Calculated properties

[hybrid DFT (HSE06)] InGa4AlP6 (space group Pmm2): a-axis length = 3.907 angstrom, b-axis lattice constant = 3.909 angstrom, c lattice constant = 16.65 angstrom, crystal density = 3.961 g/cm3, avg. NN distance rNN = 2.384 angstrom, shortest P–neighbor distance in the first coordination shell = 2.365 angstrom
[HSE06+D3] C2H12F6N6Ti (space group C2/m), +2.4% biaxial strain in the (001) plane: a-axis length = 13.14 angstrom, b-axis lattice constant = 7.515 angstrom, c lattice constant = 5.967 angstrom, crystal density = 1.771 g/cm3, avg. NN distance rNN = 1.258 angstrom, shortest Ti–neighbor distance in the first coordination shell = 1.874 angstrom
[hybrid DFT (HSE06)] Sr3CoC3P2N (space group Pm): a-axis length = 9.039 angstrom, b-axis lattice constant = 5.720 angstrom, c lattice constant = 9.123 angstrom, crystal density = 3.432 g/cm3, avg. NN distance rNN = 1.902 angstrom, cell angle beta (conventional cell) = 117.1 deg
[DFT (PBEsol)] Rh8Co (space group I4/mmm), at 4 GPa: a-axis length = 7.931 angstrom, c lattice constant = 3.736 angstrom, crystal density = 12.47 g/cm3, avg. NN distance rNN = 2.620 angstrom, shortest Co–neighbor distance in the first coordination shell = 2.626 angstrom, maximum first-shell Co–neighbour separation r_max = 2.628 angstrom